{"compound": "the gas-phase oxygen transfer RhCl(PF3) + N2O → RhOCl(PF3) + N2", "method": "transition-state theory with Eckart tunneling on r2SCAN-D4//ωB97X-D3(BJ)", "remark": "the same calculation in ωB97M-V missed its lab check on rates", "log10 of the rate constant in cm³ molecule⁻¹ s⁻¹ (100 °C, high-pressure limit)": -18.4, "log10 of the rate constant in cm³ molecule⁻¹ s⁻¹ (200 °C, high-pressure limit)": -17.3, "log10 of the rate constant in cm³ molecule⁻¹ s⁻¹ (300 °C, high-pressure limit)": -16.6, "log10 of the rate constant in cm³ molecule⁻¹ s⁻¹ (400 °C, high-pressure limit)": -16.1}
{"compound": "low-density amorphous structure of InGaZnO4 at 5.24 grams per cubic centimetre", "system": "Zn atom (bonded to 3 O at 1.87 to 1.96 Å), undefected host, quenched structure no. 3", "method": "r2SCAN with semicore states", "remark": "such values missed their lab check; a learned potential made the glass", "quadrupole coupling C_Q of ⁶⁷Zn [MHz]": 48.7}
{"compound": "amorphous indium-zinc oxide (1:3 In:Zn)", "system": "Zn atom (bonded to 4 O; 3.43 Å from the defect) at an O vacancy holding one H (charge -1; as H on metal; the missing O was bonded to 3 In and 1 Zn; nearest metals In at 1.7 Å, Zn at 2.0 Å, Zn at 2.2 Å, Zn at 2.7 Å and Zn at 3.0 Å)", "method": "r²SCAN", "remark": "such values missed their lab check; a learned potential made the glass; it may ionize in a larger cell; metals trap two of the electrons, and in HSE06 such forms are almost never as stable as charge +1", "quadrupole coupling C_Q of ⁶⁷Zn [MHz]": -8.6, "field-gradient asymmetry η": 0.70}
{"compound": "solution-phase reaction H3PO4 + Si(OH)(SiH3)3 → Si(OH)(SiH3)2(OP(O)(OH)2) + SiH4 (solvent: water)", "system": "non-ionized species at 1 mol·L⁻¹ in pure water, solvent not modeled explicitly", "method": "r2SCAN-D4/SMD//B3LYP-D4", "remark": "checked against only a few measurements", "Gibbs energy of reaction at 25 °C [kJ/mol]": -85.7}